Computed values

[r2SCAN] VO2 [Fm-3m], on the lattice of CrO2: mean distance to the nearest neighbour = 2.023 Å, mean distance from the V site to its 8 nearest neighbours = 2.023 Å
[HSE06] W4MoC5 [Amm2]: density of states within about 0.2 eV of the Fermi level = 0.106 states/eV per atom